* monoclinic Ga1 In1 O4 Zn1 in P2/m, Li-Li pair (LiZn–LiZn), ordered cation arrangement, net magnetization 0 μB (q = 0), 1 μB (q = -1), local-minimum rather than ground-state structure for q = -1: DD-r2SCAN (remark: one vibration describes it poorly; such barriers missed their lab check, and real ones can be far lower) classical hole trapping barrier from configuration-coordinate potential energy curves, defect charge -1 before capture 1.06 eV
* Hf1 O4 Zr1 in Pc, H-Ta pair (H_i–Ta_Hf), spin state with total moment 1 μB for defect charge -1 and 0 μB for defect charge -2, metastable form of the defect at charge -1: HSE (remark: a lower electronic state was found; such barriers missed their lab check, and real ones can be far lower) electron capture barrier E_b (classical, CCD, initial charge state q = -1) 0.02 eV, activation barrier for capture of an electron at charge -1, Marcus model 0.01 eV
* diamond cubic Si, Fe-B pair (Fe_i–B_Si), net spin moment: 4 μB for charge +1, 3 μB for charge 0: r²SCAN (remark: one charge would lose its carrier to a band; from an extrapolated curve; such barriers missed their lab check, and real ones can be far lower) classical hole trapping barrier from configuration-coordinate potential energy curves, defect charge 0 before capture 0.15 eV
* quartz (SiO2) in P3221, H-C pair (H_i–C_Si), spin state with total moment 0 μB for defect charge +1 and 1 μB for defect charge 0, metastable form of the defect at charge 0: HSE (remark: one charge is never the lowest (negative U); one vibration describes it poorly; such barriers missed their lab check, and real ones can be far lower) electron capture barrier E_b (classical, CCD, initial charge state q = +1) 0.23 eV, activation barrier for capture of an electron at charge +1, Marcus model 0.01 eV, classical hole trapping barrier from configuration-coordinate potential energy curves, defect charge 0 before capture 1.23 eV, nonradiative hole capture barrier in the Marcus approximation, charge state 0 before capture 0.81 eV
* zircon-type HfSiO4, Bi replacing Hf (BiHf), net spin moment: 0 μB for charge +1, 1 μB for charge 0: HSE (remark: such barriers missed their lab check, and real ones can be far lower) classical hole trapping barrier from configuration-coordinate potential energy curves, defect charge 0 before capture 0.24 eV, nonradiative hole capture barrier in the Marcus approximation, charge state 0 before capture 0.16 eV
* wurtzite GaN in P63mc, F on N's site next to S on N's site, net spin 1 μB at charge +2 and 0 μB at charge +1: HISS (remark: one charge is never the lowest (negative U); the pair isn't bound at some charges; from an extrapolated curve; such barriers missed their lab check, and real ones can be far lower) electron capture barrier E_b (classical, CCD, initial charge state q = +2) 0.20 eV
* monoclinic HfO2, Si-Nb pair (SiHf–NbHf), spin state with total moment 1 μB for defect charge 0 and 2 μB for defect charge -1, metastable form of the defect at charge -1: r²SCAN (remark: from an extrapolated curve; such barriers missed their lab check, and real ones can be far lower) electron capture barrier E_b (classical, CCD, initial charge state q = 0) 0.05 eV, activation barrier for capture of an electron at charge 0, Marcus model 0.05 eV
* zincblende GaAs, vacancy-O pair (VGa–OAs), net spin moment: 1 μB for charge -1, 0 μB for charge -2: r²SCAN (remark: from an extrapolated curve; such barriers missed their lab check, and real ones can be far lower) classical hole trapping barrier from configuration-coordinate potential energy curves, defect charge -2 before capture 0.28 eV